1. KRbGeAs₂ (space group Ima2): HSE06 mean distance from K to its 10 nearest neighbours 3.656 Å